| crystal | system | theory | remark | principal component of A(¹⁴N) with the smallest absolute value [MHz] | principal component of A(¹⁴N) with the second-largest magnitude [MHz] | largest-magnitude principal component of the nitrogen-14 hyperfine interaction [MHz] | core polarisation term of the ¹⁴N isotropic HFCC [MHz] |
|---|---|---|---|---|---|---|---|
| aluminum nitride | gallium replacing aluminum next to germanium replacing aluminum, charge 0, spin 1/2, about Cs symmetry, nucleus: N with 3 Al at 1.86 to 1.90 Å and 1 Ge at 1.97 Å, 1.97 Å from the atom with the most spin, mean of 2 alike | HSE | this charge is never the stable one | 72.8 | 72.9 | 91.7 | -5.00 |